First-principles data

formula  space group  system  method  remark  result
gallium arsenide (GaAs5)  Cc  at 8 GPa  optB88-vdW  -  electronic density of states near the Fermi level (within about 0.4 eV) 0.322 states/eV per atom
strontium cobalt palladium oxide (SrCoPdO6)  P-31m  [0001] axis strained uniaxially by -1%  optPBE-vdW  doubtful: a missing or small moment may come from starting with too little spin, or none  electronic density of states near the Fermi level (within about 0.4 eV) 0.698 states/eV per atom; spin polarization near the Fermi level -19.83 %
tantalum ditelluride  P63/mmc  -  DFT-LDA  -  electronic density of states near the Fermi level (within about 0.4 eV) 0.632 states/eV per atom
hafnium cobalt germanide (HfCoGe)  Pnma  -  DFT (PBEsol)  doubtful: the average over energy may be far from the value at the Fermi level itself, and can even change the other way  electronic density of states near the Fermi level (within about 0.4 eV) 0.695 states/eV per atom
intermetallic Mn5Fe2Ni7  P4/mmm  +2.4% (001) biaxial strain  DFT (PBEsol)  -  electronic density of states near the Fermi level (within about 0.4 eV) 0.910 states/eV per atom; spin polarization near the Fermi level -34.66 %; maximum atom-resolved spin moment 3.482 Bohr magnetons; average in-plane stress (tensile positive) 5.816 GPa
δ-dinickel silicide  -  -0.75% (100) biaxial strain  DFT (PBEsol)  -  electronic density of states near the Fermi level (within about 0.4 eV) 0.404 states/eV per atom; E_strained − E_unstrained 1.171 meV atom⁻¹; average in-plane stress (tensile positive) -2.474 GPa
LaIrSbO6  P-31c  -  DFT (PBEsol)  -  electronic density of states near the Fermi level (within about 0.4 eV) 0.487 states/eV per atom; spin polarization near the Fermi level -39.58 %; maximum atom-resolved spin moment 0.621 Bohr magnetons; energy per atom referenced to the P312 atomic arrangement 0.367 meV atom⁻¹
lanthanum copper selenide (La2Cu2Se5)  P42/m  -  HSE06 hybrid DFT  -  electronic density of states near the Fermi level (within about 0.4 eV) 0.259 states/eV per atom
W6Mo3Cr3C7N5  P1  (001) plane strained biaxially by +1%, remaining dimensions unchanged  r2SCAN+SOC  -  electronic density of states near the Fermi level (within about 0.4 eV) 0.341 states/eV per atom
intermetallic Mn2Co3Pt4Ni3  P2/m  +3% (001) biaxial strain  DFT (PBEsol)  -  electronic density of states near the Fermi level (within about 0.4 eV) 1.327 states/eV per atom; spin polarization near the Fermi level -23.02 %; maximum atom-resolved spin moment 3.279 Bohr magnetons; E_strained − E_unstrained 13.88 meV atom⁻¹; average in-plane stress (tensile positive) 5.288 GPa
intermetallic Fe2Pd5  C2/c  -  EV93  -  electronic density of states near the Fermi level (within about 0.4 eV) 0.797 states/eV per atom; spin polarization near the Fermi level -62.11 %; maximum atom-resolved spin moment 3.208 Bohr magnetons
NbMoW4CN5  Pm  -  rev-vdW-DF2  -  electronic density of states near the Fermi level (within about 0.4 eV) 0.434 states/eV per atom
ScGeTe4  Cmc21  at 1.5 GPa  r2SCAN+rVV10  -  electronic density of states near the Fermi level (within about 0.4 eV) 0.379 states/eV per atom
nickel diselenide  Pbca  -  rVV10  -  electronic density of states near the Fermi level (within about 0.4 eV) 0.695 states/eV per atom; energy relative to the pyrite phase 1.41 meV atom⁻¹
anticotunnite magnesium silicide  -  [001] axis strained uniaxially by -0.8%  DFT (PBEsol)  -  electronic density of states near the Fermi level (within about 0.4 eV) 0.221 states/eV per atom; E_strained − E_unstrained 0.358 meV atom⁻¹; uniaxial stress (tension positive) -0.886 GPa
W2MoSiC4  P3m1  P3m1 order with 10% unlike pairs  r2SCAN meta-GGA  -  electronic density of states near the Fermi level (within about 0.4 eV) 0.493 states/eV per atom; energy relative to the P3m1 ordering with 20% unlike pairs -34.73 meV atom⁻¹